Computed values

| Formula | Space group | Theory | Cell volume per atom [A^3/atom] |
|---|---|---|---|
| monoclinic Ga2SeS | Cm, monoclinic | PET-OMat-S+D3(BJ) (machine-learned potential) | 23 |
| monoclinic Sn2GeSi3N8 | Pm, monoclinic | PET-OMAD-S (machine-learned potential) | 13 |
| tetragonal Au2GaSn2Sb | P-4m2, tetragonal | DFT-PBEsol | 24 |
| Hf5ZrCN5 | Cm | DFT-r2SCAN | 12 |